Calculated properties

dolomite-type MgCd(CO3)2 in R-3 | r²SCAN | G: 51.5 GPa | Young modulus: 134 GPa | Poisson's ratio: 0.30 | mass density: 4.14 g/cm3 | inverse volume compressibility: 106 GPa | universal anisotropy factor A$_{U}$: 0.99
MnFeCoSi in F$\bar{4}$3m | HSE06 | calculated band gap in one spin channel: 2.52 eV